Calculated properties

hybrid DFT (HSE06) run on C₆H₁₀N₂S₂ in C2/c finished: computed least direct gap = 2.85 eV, computed band gap with spin-orbit coupling = 2.75 eV